At the DFT-r2SCAN level, CuMg₂(AsO₄)₂ (P1̄) (temp. 600 K) shows a median mean free path (MFP) of heat-conducting phonons of 20 nm, a median heat-carrier speed of 3.0 km s⁻¹ and a median relaxation time of heat-carrying phonons of 5.8 ps.
According to DFT-r2SCAN, ScF3 (Pm-3m) has an electron polaron coupling constant α of 7.17, a Fröhlich polaron coupling constant for holes of 10.7 and an average ħω_LO of 67 meV.
According to DFT-r2SCAN, YSc₂N₃ (Immm) (temp. 300 K) has a phonon thermal conductivity in the a direction inside one 100 nm grain of 9.0 W m⁻¹ K⁻¹, a grain-interior phonon thermal conductivity parallel to b at 100 nm grain size of 6.9 W m⁻¹ K⁻¹ and a c-axis κ_ph within one 100 nm crystallite of 6.1 W m⁻¹ K⁻¹.
At the r2SCAN+rVV10 level, MgHg3S4 (P-43m) (remark: without LO-TO splitting) shows a top zone-centre optical mode of 338 1/cm.